| Formula | System | Theory | Remark | BDE at 0 K [eV] |
|---|---|---|---|---|
| gas-phase dissociation WOCl4(thf) → WOCl4 + THF | thf: tetrahydrofuran | ωB97M-V//ωB97X-D3(BJ) | not checked against measurements | 0.93 |
| the gas-phase dissociation Ti(CH2tBu)Cl3 → TiCl3 + CH2tBu | - | B2GP-PLYP-D3(BJ)//ωB97X-D3(BJ) | not checked against measurements | 2.31 |
| the gas-phase dissociation TeCl(OSiMe3) → Te(OSiMe3) + Cl | - | ωB97M-V//ωB97X-D3(BJ) | not checked against measurements | 2.69 |
| the gas-phase dissociation Ti(MeCp)H3 → Ti(MeCp)H2 + H | - | PBE0-D3(BJ)//ωB97X-D3(BJ) | not checked against measurements | 2.28 |
| gas-phase dissociation PMe2(NEt2) → PMe2 + NEt2 | - | CCSD(T)//ωB97X-D3(BJ) | not checked against measurements | 2.97 |
| gas-phase dissociation CrCp(CO)(NO) → Cr(CO)(NO) + Cp | - | B2GP-PLYP-D3(BJ)//ωB97X-D3(BJ) | not checked against measurements | 3.50 |
| reaction BCl2(NC4H8)(g) → BCl(NC4H8)(g) + Cl(g) | ligand: pyrrolidino | r2SCAN-D4//ωB97X-D3(BJ) | not checked against measurements | 5.06 |
| gas-phase dissociation GeF(hmds) → Ge(hmds) + F | hmds: bis(trimethylsilyl)amido | PBE0-D3(BJ)//ωB97X-D3(BJ) | not checked against measurements | 5.39 |
| the gas-phase dissociation MoCl4(OH) → MoCl3(OH) + Cl | - | CCSD(T)//ωB97X-D3(BJ) | not checked against measurements; some of this molecule's thresholds have a large triples correction | 2.23 |
| the gas-phase dissociation SbH(NEtMe)2 → Sb(NEtMe)2 + H | - | PBE0-D3(BJ)//ωB97X-D3(BJ) | not checked against measurements | 2.59 |
| gas-phase dissociation BMe2(acac) → BMe(acac) + CH3 | acac: acetylacetonato | CCSD(T)//ωB97X-D3(BJ) | not checked against measurements | 2.26 |
| the gas-phase dissociation SeH(OSiMe3) → Se(OSiMe3) + H | - | B2GP-PLYP-D3(BJ)//ωB97X-D3(BJ) | not checked against measurements | 2.86 |
| reaction NbCl5(C2H4)(g) → NbCl4(C2H4)(g) + Cl(g) | - | B2GP-PLYP-D3(BJ)//ωB97X-D3(BJ) | not checked against measurements | 2.97 |
| gas-phase dissociation BMe2(CH2SiMe3) → BMe2 + CH2SiMe3 | - | PBE0-D3(BJ)//ωB97X-D3(BJ) | not checked against measurements | 4.37 |
| gas-phase dissociation Ti(OMe)4(AsH3) → Ti(OMe)3(AsH3) + OCH3 | - | B2GP-PLYP-D3(BJ)//ωB97X-D3(BJ) | not checked against measurements | 4.24 |
| the gas-phase dissociation Sn(Me-amd)2 → Sn(Me-amd) + Me-amd | Me-amd: N,N'-dimethylacetamidinato | B2GP-PLYP-D3(BJ)//ωB97X-D3(BJ) | not checked against measurements | 3.26 |
| gas-phase dissociation W(CO)5(PMe3) → W(CO)4(PMe3) + CO | - | ωB97M-V//ωB97X-D3(BJ) | not checked against measurements | 1.93 |
| the gas-phase dissociation Mo(NCMe)2 → Mo(NCMe) + MeCN | NCMe: acetonitrile | PBE0-D3(BJ)//ωB97X-D3(BJ) | not checked against measurements | 1.84 |
| the gas-phase dissociation LaH(NEtMe)2 → LaH(NEtMe) + NEtMe | - | B2GP-PLYP-D3(BJ)//ωB97X-D3(BJ) | not checked against measurements | 3.58 |
| gas-phase dissociation W(CO)4(thf) → W(CO)4 + THF | thf: tetrahydrofuran | r2SCAN-D4//ωB97X-D3(BJ) | not checked against measurements | 1.59 |
| the gas-phase dissociation LaH(tBu)2 → LaH(tBu) + tBu | - | ωB97M-V//ωB97X-D3(BJ) | not checked against measurements | 2.50 |
| reaction FeBr2(CO)2(g) → FeBr2(CO)(g) + CO(g) | - | CCSD(T)//ωB97X-D3(BJ) | not checked against measurements | 0.61 |
| gas-phase dissociation NbCl5(thf) → NbCl5 + THF | thf: tetrahydrofuran | PBE0-D3(BJ)//ωB97X-D3(BJ) | not checked against measurements | 0.92 |
| gas-phase dissociation Mn(MeCp)(CO) → Mn(CO) + MeCp | - | CCSD(T)//ωB97X-D3(BJ) | not checked against measurements; spin-contaminated; a ligand is only loosely held, with no true bond | 2.93 |
| gas-phase dissociation Pt(OH)(dmap) → Pt(dmap) + OH | dmap: 1-dimethylamino-2-propoxo | PBE0-D3(BJ)//ωB97X-D3(BJ) | not checked against measurements | 3.97 |
| gas-phase dissociation SbCl2(OtBu) → SbCl(OtBu) + Cl | - | CCSD(T)//ωB97X-D3(BJ) | not checked against measurements | 3.51 |
| the gas-phase dissociation MnCp(CO)(N2) → Mn(CO)(N2) + Cp | - | PBE0-D3(BJ)//ωB97X-D3(BJ) | not checked against measurements; a ground state's spin is unsure | 3.22 |
| the gas-phase dissociation Cr(C6H6)(CO)2 → Cr(C6H6)(CO) + CO | - | ωB97M-V//ωB97X-D3(BJ) | not checked against measurements; a ground state's spin is unsure | 1.29 |